r2SCAN meta-GGA run on orthorhombic Rb2Rh3S4 in Fmmm finished: electrons per atom (filled shells, Rb 4p) = 6.0, band centre from the valence band top (filled shells, Rb 4p) = -11.53 eV, electrons per atom (filled shells, Rh 4d) = 8.0, band centre from the valence band top (filled shells, Rh 4d) = -2.54 eV, electrons per atom (filled shells, S 3p) = 4.6, band centre from the valence band top (filled shells, S 3p) = -3.81 eV
r2SCAN meta-GGA run on tetragonal Cu8As in I4/mmm finished: electrons per atom (filled shells, Cu 3d) = 9.8, band centre from the Fermi level (filled shells, Cu 3d) = -3.12 eV, electrons per atom (filled shells, As 4s) = 1.8, band centre from the Fermi level (filled shells, As 4s) = -11.55 eV, electrons per atom (filled shells, As 4p) = 4.1, band centre from the Fermi level (filled shells, As 4p) = -4.77 eV